Computed values

According to r2SCAN+rVV10, the reaction MoO2Br* + H2 → MoHO2* + HBr on TiN(111) whose next N layer is entirely O, with one O in three carrying H, and with the surface product of O-H* + MoO2Br2 → O-MoO2Br* + HBr (0.93 nm² supercell) (remark: a structure isn't fully relaxed) has a product-state length of the newly formed Mo–H bond of 1.71 Å.
According to transition-state theory on r2SCAN+rVV10, the reaction [C2H5O]* + Ru(tmm)(CO)3 → [C2H5O]Ru(tmm)(CO)2* + CO (Ru(tmm)(CO)3 = tricarbonyl(trimethylenemethane)ruthenium) at a full inhibitor layer of ethanol (bound by EtOH → C2H5O* + ½ H2; 6.7 per nm²) on W(110) (clean surface) (supercell area 1.48 nm², p_gas = 10 Pa) (remark: not checked against measurements; from a constrained structure, not a true saddle; the final products' energy is unknown; with estimated vibrations) has a base-10 logarithm of the per-site net rate in s⁻¹ at 150 °C, assuming no competing reactions of -60.9, a base-10 logarithm of the per-site net rate in s⁻¹ at 250 °C, assuming no competing reactions of -49.9 and a base-10 logarithm of the per-site net rate in s⁻¹ at 350 °C, assuming no competing reactions of -42.4.